Computed values

1. adsorbed rhenium cluster of 4 atoms on clean GaN(10-10), most stable 3D or vertical isomer: r2SCAN+rVV10 shortest Re-Re distance within the cluster 2.28 Å, shortest distance to a surface N atom 1.93 Å, net Bader charge on the cluster 0.76 e, net Hirshfeld spin moment on the cluster 0.0 μB, adhesion energy against the free cluster frozen in this shape (positive if bound) 7.60 eV
2. adsorbed rhenium cluster of 5 atoms on clean AlN(10-10), most stable 3D or vertical isomer: r2SCAN+rVV10 shortest Re-Re distance within the cluster 2.26 Å, shortest distance to a surface N atom 2.17 Å, net Bader charge on the cluster 0.14 e, net Hirshfeld spin moment on the cluster 0.1 μB, adhesion energy against the free cluster frozen in this shape (positive if bound) 9.51 eV
3. a 3-atom Re cluster on bare WC(0001), ending in W, lowest heaped or upright form: r2SCAN+rVV10 shortest Re-Re distance within the cluster 2.34 Å, shortest distance to a surface W atom 2.42 Å, net Bader charge on the cluster -0.77 e, net Hirshfeld spin moment on the cluster 0.8 μB, adhesion energy against the free cluster frozen in this shape (positive if bound) 10.26 eV
4. 6-atom Re nanocluster on a bare rutile TiO2(110) support, most favorable lying-down configuration: r2SCAN+rVV10 (remark: depends on the slab's thickness) shortest Re-Re distance within the cluster 2.28 Å, shortest distance to a surface O atom 2.03 Å, net Bader charge on the cluster 2.22 e, net Hirshfeld spin moment on the cluster 1.2 μB, adhesion energy against the free cluster frozen in this shape (positive if bound) 10.17 eV
5. a 6-atom Re cluster on Pt(111), lowest heaped or upright form: r2SCAN+rVV10 (remark: the program warned about an electronic state) shortest Re-Re distance within the cluster 2.33 Å, shortest distance to a surface Pt atom 2.55 Å, net Bader charge on the cluster 2.09 e, net Hirshfeld spin moment on the cluster 1.8 μB, adhesion energy against the free cluster frozen in this shape (positive if bound) 18.16 eV
6. Re2 cluster adsorbed on the clean (-111) surface of monoclinic HfO2, most stable 3D or vertical isomer: r2SCAN+rVV10 (remark: the heaped form may be barely stable, or a saddle) shortest Re-Re distance within the cluster 2.13 Å, shortest distance to a surface O atom 2.05 Å, net Bader charge on the cluster 0.28 e, net Hirshfeld spin moment on the cluster 1.9 μB, adhesion energy against the free cluster frozen in this shape (positive if bound) 3.26 eV
7. adsorbed rhenium cluster of 6 atoms on clean distorted cubic TaN(100), most favorable lying-down configuration: DFT-PBEsol (remark: a soft, vacancy-free slab, unlike the real crystal; the flat form isn't level) shortest Re-Re distance within the cluster 2.37 Å, shortest distance to a surface N atom 1.97 Å, net Bader charge on the cluster -0.53 e, net Hirshfeld spin moment on the cluster 0.0 μB, adhesion energy against the free cluster frozen in this shape (positive if bound) 17.33 eV